Calculated properties

Q: What does LAK ΔSCF on r2SCAN geometries give for an O atom (of a hydroxyl; neighbours Zn at 1.98 Å (which has 4 O), Zn at 2.03 Å (4 O), In at 2.31 Å (4 O); H at 1.000 Å; 1.0 Å from the defect) at interstitial H (charge -1; as a hydroxyl; nearest metals Zn at 2.5 Å, Ga at 2.6 Å, Zn at 2.6 Å, Ga at 2.8 Å and In at 2.8 Å) in amorphous InGaZnO4 generated with a cooling rate of 270 K/ps (remark: a learned potential made the glass; it may ionize in a larger cell; metals trap two of the electrons, and in HSE06 such forms are almost never as stable as charge +1; without the cell's charged background, about 0.2 eV higher per unit of positive charge)?
A: The O 1s XPS binding energy shift vs. the mean over O atoms in the defect-free film is 0.85 eV.

Q: What does r2SCAN ΔSCF give for the O atom (of those within 4 Å) whose 1s level changes most at an O vacancy holding one H (charge +1) in amorphous ternary oxide containing gallium and zinc in a mole ratio of 1 to 1 (remark: not checked against measurements; a learned potential made the glass; without the cell's charged background, about 0.2 eV higher per unit of positive charge; some sites include a lasting rearrangement of the glass)?
A: The mean O 1s core-level binding-energy shift over 6 sites (relative to the O mean in the defect-free film) is 0.34 eV, the O 1s core-level binding energy shift relative to the O average in the defect-free film (minimum over 6 sites) is 0.06 eV and the O 1s BE shift vs. the defect-free film's O mean (highest of 6 sites) is 0.80 eV.

Task: estimate the HSE06 ΔSCF on r2SCAN geometries result for an O atom (neighbours Zn at 1.93 Å (which has 4 O), Zn at 2.08 Å (4 O), In at 2.13 Å (4 O), In at 2.48 Å (6 O); 1.81 Å from the defect) at an O vacancy (charge +2; the missing O was bonded to 4 In; nearest metals In at 2.2 Å, In at 2.5 Å, In at 2.6 Å, In at 2.6 Å and Zn at 2.9 Å) in amorphous In-Zn oxide (In:Zn = 1:3) (remark: not checked against measurements; a learned potential made the glass; without the cell's charged background, about 0.2 eV higher per unit of positive charge).
Answer: O 1s XPS binding energy shift vs. the mean over O atoms in the defect-free film 0.92 eV

Q: What does r2SCAN ΔSCF give for an O atom (bonded to 1 H at 0.97 Å, 1 Ti at 2.20 Å and 2 Hf at 2.33 to 2.35 Å; bonded to the added H; 2.1 Å into the amorphous HfO2 from the electrode's outer plane) at H on O's site (2.6 Å into the amorphous HfO2 from the electrode's outer plane) in a stack of amorphous HfO2 capacitor with TiN(001) electrodes and 5.2 excess O atoms per nm² (remark: atoms' shifts narrowly missed their lab check; one small model of the interface; the stack has a lower, rebuilt form; atoms move off their sites)?
A: The O 1s core-level shift relative to the same atom in the defect-free structure is 2.20 eV.

Q: What does r2SCAN ΔSCF on HSE06 geometries give for an O atom (bonded to 2 Ga at 1.82 to 1.92 Å and 1 In at 2.18 Å; 5.1 Å into the amorphous InGaZnO4 from the interface) in a stack of a-SiO2 on a-InGaZnO4 (remark: atoms' shifts narrowly missed their lab check; one small model of the interface)?
A: The ΔBE(O 1s) vs. the amorphous InGaZnO4 interior mean is -0.15 eV.

Task: estimate the r2SCAN ΔSCF result for an O atom (neighbours Ga at 1.82 Å (which has 4 O), Ga at 1.83 Å (4 O), Zn at 2.17 Å (5 O); 2.45 Å from the defect) at interstitial H (charge -1; as H on metal; nearest metals Ga at 1.6 Å, Zn at 1.9 Å, Zn at 2.6 Å, Ga at 2.7 Å and Ga at 3.1 Å) in amorphous In-Ga-Zn-O (In:Ga:Zn = 1:3:6) (remark: not checked against measurements; a learned potential made the glass; usually not the lowest form at this charge; without the cell's charged background, about 0.2 eV higher per unit of positive charge).
Answer: O 1s XPS binding energy shift vs. the mean over O atoms in the defect-free film -0.34 eV

Q: What does r2SCAN ΔSCF give for an O atom (neighbours Zn at 1.94 Å (which has 3 O), Zn at 1.97 Å (4 O), Zn at 1.99 Å (4 O), Zn at 2.00 Å (4 O); 3.18 Å from the defect) at an O vacancy (charge 0; the missing O was bonded to 1 In, 1 Ga and 2 Zn; nearest metals Ga at 1.8 Å, Zn at 1.9 Å, Zn at 2.4 Å, In at 2.5 Å and In at 3.4 Å) in amorphous In-Ga-Zn-O (In:Ga:Zn = 3:1:2) (remark: not checked against measurements; a learned potential made the glass)?
A: The O 1s XPS binding energy shift vs. the mean over O atoms in the defect-free film is 0.24 eV.

Task: estimate the HSE06 ΔSCF result for an O atom (bonded to 1 Si at 1.57 Å and 1 Hf at 1.94 Å with an angle of 162°; 2.8 Å from the defect's centre; 0.7 Å into the amorphous SiO2 from the interface) at an O vacancy (charge 0; 1.8 Å into the monoclinic HfO2 from the interface) in a stack of interface model of monoclinic HfO2(001) on a-SiO2 (remark: atoms' shifts narrowly missed their lab check; one small model of the interface).
Answer: O 1s core-level shift relative to the same atom in the defect-free structure -0.09 eV

Q: What does r2SCAN ΔSCF give for an O atom (neighbours Ga at 1.83 Å (which has 4 O), Zn at 1.88 Å (4 O), In at 2.02 Å (5 O)) in amorphous In-Ga-Zn-O (In:Ga:Zn = 4:2:3) (quenched sample no. 2, free of defects) (remark: not checked against measurements; a learned potential made the glass)?
A: The O 1s XPS binding energy shift vs. the mean over O atoms in the defect-free film is 0.30 eV.

Q: What does PBEsol ΔSCF on r2SCAN geometries give for the Na_Hf defect in baddeleyite-type hafnium(IV) oxide (charge -3, atom: O with 2 Hf at 1.94 to 2.02 Å and 1 Na at 2.21 Å, 2.2 Å from the defect) (remark: such values missed their lab check)?
A: The ΔEB(O 1s) relative to the same site in the perfect lattice is -1.39 eV and the O 1s core-level binding energy shift relative to the average over O sites in the perfect crystal is -1.63 eV.

Task: estimate the LAK ΔSCF on r2SCAN geometries result for an O atom (neighbours Ga at 1.87 Å (which has 4 O), Ga at 2.01 Å (5 O), Ga at 2.09 Å (5 O), In at 2.34 Å (6 O); 2.43 Å from the defect) at interstitial H (charge -1; as H on metal; nearest metals Ga at 1.7 Å, In at 2.3 Å, Ga at 2.5 Å, In at 2.8 Å and In at 3.1 Å) in amorphous ternary oxide containing indium and gallium in a mole ratio of 1 to 5 (remark: not checked against measurements; a learned potential made the glass; usually not the lowest form at this charge; without the cell's charged background, about 0.2 eV higher per unit of positive charge).
Answer: O 1s XPS binding energy shift vs. the mean over O atoms in the defect-free film -0.40 eV

Q: What does r2SCAN ΔSCF give for the O_i–Hf_In pair in bixbyite diindium trioxide (Ia-3, No. 206) (charge +1, on the In site with 6 O at 2.13 to 2.23 Å, atom: O with 1 O at 1.48 Å, 1 Hf at 2.08 Å and 1 In at 2.13 Å, part of the defect) (remark: such values missed their lab check)?
A: The O 1s core-electron binding energy shift (ΔCEBE) relative to the pristine lattice is 2.61 eV, the initial-state component of the oxygen 1s XPS chemical shift, referenced to the defect-free host is 2.14 eV and the core-hole screening component of the oxygen 1s XPS chemical shift vs. the defect-free crystal is 0.47 eV.

Task: estimate the PBEsol ΔSCF on r2SCAN+rVV10 geometries result for an O atom (in Cl3MoO; bonded to Mo, and to Cu of the surface) of reacted MoOCl4 (split into Cl3MoO (on Cu) and Cl (on Cu)) on clean Cu(111) (surface coverage 1.14 nm⁻²) (remark: not checked against measurements; other products may be lower).
Answer: O 1s binding energy plus the adsorbate-free surface's work function minus the 1s binding energy of O bonded to Mo in gaseous MoOCl4 -3.37 eV

Task: estimate the r2SCAN ΔSCF result for an O atom (neighbours In at 2.07 Å (which has 6 O), In at 2.07 Å (5 O), In at 2.11 Å (6 O)) in amorphous ternary oxide containing indium and gallium in a mole ratio of 3 to 1 (quenched sample no. 4, free of defects) (remark: not checked against measurements; a learned potential made the glass).
Answer: O 1s XPS binding energy shift vs. the mean over O atoms in the defect-free film -0.35 eV

Q: What does HSE06 ΔSCF on r2SCAN geometries give for an O atom (of a hydroxyl; neighbours In at 2.19 Å (which has 6 O), In at 2.19 Å (7 O), In at 2.40 Å (6 O); H at 0.971 Å; 0.97 Å from the defect) at interstitial H (charge -1; as a hydroxyl; nearest metals Ga at 2.4 Å, In at 2.4 Å, Zn at 2.6 Å, In at 2.8 Å and In at 3.1 Å) in amorphous In-Ga-Zn oxide (In:Ga:Zn = 10:1:1) (remark: a learned potential made the glass; metals trap two of the electrons, and in HSE06 such forms are almost never as stable as charge +1; includes a lasting rearrangement of the glass; without the cell's charged background, about 0.2 eV higher per unit of positive charge)?
A: The O 1s XPS binding energy shift vs. the mean over O atoms in the defect-free film is 1.34 eV.

Q: What does r2SCAN ΔSCF give for an O atom (of a hydroxyl; neighbours Zn at 1.98 Å (which has 4 O), Zn at 2.00 Å (4 O), Zn at 2.13 Å (4 O); H at 0.968 Å; 0.97 Å from the defect) at interstitial H (charge +1; as a hydroxyl; nearest metals Zn at 2.5 Å, Zn at 2.5 Å, Zn at 2.6 Å, Zn at 2.7 Å and Zn at 2.8 Å) in amorphous ternary oxide containing indium and zinc in a mole ratio of 1 to 5 (remark: a learned potential made the glass; includes a lasting rearrangement of the glass; without the cell's charged background, about 0.2 eV higher per unit of positive charge)?
A: The O 1s XPS binding energy shift vs. the mean over O atoms in the defect-free film is 2.48 eV.